DFT results

Formula & Space group & Case & Functional & Remark & Defect formation energy [eV] \\
\hline
tetragonal ordered W$_{0.5}$Mo$_{0.5}$O$_{3}$ & P4mm & neutral Va$_{\mathrm{O}}$ defect (next to 1 W), relative to the pure elements, supercell of 32 atoms & DFT (r2SCAN) & doubtful: it includes the strain energy of another functional's geometry & 3.56 \\
hexagonal intermetallic Cu$_{2}$Cd$_{5}$ & P6$_{3}$/mmc & neutral H$_{\mathrm{i}}$ defect, 28-site supercell, μ_Cd at the Cd-rich limit & DFT-PBE & - & 0.55 \\
trigonal intermetallic CoNiCu & P3m1 & neutral Co$_{\mathrm{Ni}}$ defect, relative to the pure elements, supercell of 27 atoms & DFT-PBEsol & - & 0.04 \\
monoclinic ScCu$_{3}$In$_{2}$O$_{6}$ (scandium copper indium oxide) & C2/m & neutral In$_{\mathrm{i}}$ defect, relative to the pure elements, supercell of 36 atoms & DFT (LDA) & doubtful: it includes the strain energy of another functional's geometry & 1.96 \\
monoclinic C$_{5}$GeSi$_{4}$Sn$_{2}$ & Pm & neutral C$_{\mathrm{Sn}}$ defect (4-fold site), relative to the pure elements, supercell of 24 atoms & PET-OMat-S (machine-learned potential) & - & 1.64 \\
trigonal Al$_{3}$BGa$_{2}$N$_{6}$ & P31m & neutral Al$_{\mathrm{Ga}}$ defect, relative to the pure elements, supercell of 36 atoms & MACE-MPA-0 (machine-learned potential) & - & -1.75 \\
trigonal ordered PtS$_{0.4}$Se$_{1.6}$ & P$\bar{3}$m1 & neutral Pt$_{\mathrm{Se}}$ defect (site 2 of 4), relative to the pure elements, supercell of 45 atoms & PBE+D3(BJ) & - & 0.91 \\
rock salt lead(II) telluride & - & neutral Va$_{\mathrm{Te}}$ defect, 32-site supercell, μ_Te at the Te-rich limit & DFT-PBEsol & - & 2.04 \\
trigonal molybdenum phosphide & P3m1 & neutral P$_{\mathrm{i}}$ defect, 36-site supercell, μ_P at the P-rich limit & SevenNet-l3i5 (machine-learned potential) & - & 3.60 \\
monoclinic TiPt$_{7}$Si$_{8}$ (titanium platinum silicide) & Pm & neutral Va$_{\mathrm{Si}}$ defect (site 2 of 8), relative to the pure elements, supercell of 32 atoms & DFT-PBEsol & - & 1.46 \\
orthorhombic ordered Sn$_{0.25}$Si$_{0.75}$O$_{2}$ & Cmmm & neutral Va$_{\mathrm{O}}$ defect (next to 3 Si), relative to the pure elements, supercell of 24 atoms & PBEsol+D3(BJ) & - & 6.68 \\
ZnAl2Se4 & I-4 & neutral Al vacancy (site 1 of 2), 35-atom cell, from the pure elements & DFT-PBE & - & 3.82 \\